Simulation summary

We ran GGA-PBEsol on the band of the Hf-O stretch of OH bonded to Hf (mixed with the bend of OH bonded to Hf; one mode per cell) at the reacting site before the step O-HfCl(OH)2* + H2O → O-Hf(OH)3* + HCl (earlier: HfCl4 binds at O-H and loses Cl as HCl, then H2O replaces the grafted group's Cl with OH, releasing HCl (twice)) on hydroxylated α-cristobalite SiO₂(101) (single silanols, 4.9 OH/nm²) (simulation cell of 1.6 nm²) (remark: not checked against measurements; rough, from few k-points) and found that its per-cell infrared absorption intensity summed over x and y in the surface plane is 56 km/mol.